{"compound": "InGaZnO4 (amorphous, low density, 5.53 g/cm³)", "system": "O atom (bonded to 3 Ga at 1.88 to 1.90 Å), defect-free, quenched sample 6", "method": "r2SCAN with semicore states", "remark": "such values missed their lab check; a learned potential made the glass", "¹⁷O QCC (C_Q) [MHz]": 5.15}